compound; space group; functional; result
BaPd4SnAs2; P4/mmm; DFT-r2SCAN; "imaginary part of the dielectric constant due to interband transitions at 3 eV 7.7; imaginary part of the dielectric constant due to interband transitions at 5 eV 7.2"
Ca6Ge2ON; Fm-3m; DFT-r2SCAN; "elastic constant C11 109 GPa; elastic constant C12 39.4 GPa; elastic constant C44 50.8 GPa"
K2SnSeS; P2_1/m; r2SCAN+rVV10; "principal EFG component Vzz at the Sn site -19.2 ×10²¹ V/m²; Sn quadrupolar asymmetry parameter ηQ 0.39; principal EFG component Vzz at the Se site -24.5 ×10²¹ V/m²; Se quadrupolar asymmetry parameter ηQ 0.62; principal EFG component Vzz at the S site 10.3 ×10²¹ V/m²; S quadrupolar asymmetry parameter ηQ 0.20"
Tl3GdBr6; C2; r2SCAN+rVV10; "VB effective density of states at room temperature 3.1e+19 per cm³; separation of the two highest valence bands in the VBM spin channel 0.17 eV; separation of the valence-band edges of the two spin channels 0.06 eV"
ZrTa4Mo5; P4/mmm; DFT-r2SCAN; "Ta–Mo nearest-neighbor distance 2.77 Å; Zr–Mo nearest-neighbor distance 2.88 Å"
CuCo3S8; R-3; DFT-r2SCAN; "plasma frequency 2.31 eV; root-mean-square Fermi velocity 3.38 ×10⁵ m/s; ρ·λ 37.0 ×10⁻¹⁶ Ω m²; smallest principal plasma frequency 2.21 eV; maximum plasma energy ħω_p 2.36 eV; resistivity scaling figure of merit ρλ for the best axis 35.2 ×10⁻¹⁶ Ω m²"
HfTi2Ir2In3; Amm2; DFT-r2SCAN; "unscreened Drude ħω_p 2.07 eV; smallest principal Drude plasma energy ħω_p 1.61 eV; energy of the lowest plasmon mode 14.09 eV; −ε1/ε2 at 633 nm 0.06; solar absorptance αs (opaque) 40 %; light transmittance τv of a 10 nm layer 19 %"
CrMn5Ru2; C2; DFT-r2SCAN; "n(Cr 3d) per atom summed over filled states 5.0; band center ε_3d − EF of occupied Cr states -2.35 eV; n(Mn 3d) per atom summed over filled states 5.6; band center ε_3d − EF of occupied Mn states -3.13 eV; n(Ru 4d) per atom summed over filled states 7.6; band center ε_4d − EF of occupied Ru states -2.39 eV"
Pb3(AsO4)2; R-3m; r2SCAN with spin–orbit coupling; "valence-band spin-splitting energy 0.00 meV; k-linear spin-splitting coefficient of the valence band 0.00 eV Å; spin splitting ΔCB 0.00 meV; conduction-band spin-splitting coefficient α 0.00 eV Å"
Ba3LaCd4; P4/mmm; DFT-r2SCAN; "principal EFG component Vzz at the La site 8.24 ×10²¹ V/m²; La quadrupolar asymmetry parameter ηQ 0.00; magnitude of CQ(La) 41.1 MHz; highest zero-field quadrupole resonance frequency of the La nuclei 8.80 MHz"
BaSrPd; C2/m; r2SCAN+rVV10; "n(Ba 5p) per atom summed over filled states 6.0; band center ε_5p − EF of occupied Ba states -14.18 eV; n(Pd 4d) per atom summed over filled states 9.7; band center ε_4d − EF of occupied Pd states -2.94 eV"
Rb2MgCdAs2; P-4m2; r2SCAN+rVV10; "K/μ 1.72; longitudinal wave speed cL 3.40 km/s; transverse sound velocity 1.95 km/s; average sound speed v_avg 2.16 km/s; θD 211 K; lower limit of lattice thermal conductivity 0.44 W/mK"